Simulation summary

Crystal; Space group; Case; Functional; Result
ordered Ta₀.₅Nb₀.₅W₀.₅Mo₀.₅; No. 216; -; r2SCAN+SOC; average volume per atom 17 Å³ per atom
Mn₃RuTi₄; No. 47; using the V₄Mn₃Ru cell parameters; r²SCAN; density of states N(E) averaged over approximately EF ± 0.2 eV 0.865 states/eV per atom